We ran GGA-PBE on Ba2PdO3(010) surface (Immm) (slab thickness = 6.2 Å) and found that its density of states within about 0.2 eV of the Fermi level is 0.631 states/eV per atom.
We ran AM05 on MnFeTe2 (P-3m1) (remark: doubtful: it includes the strain energy of another functional's geometry) and found that its formation energy is 0.12 eV per atom.
We ran DFT-LDA on a free-standing 2D crystal of SnZrS2Se2 (remark: doubtful) and found that its work function is 6.37 eV.
We ran GGA-PBEsol on Y3Ga2InN6 (Cm) and found that its mean distance from Ga to its 6 nearest neighbours is 2.277 Å.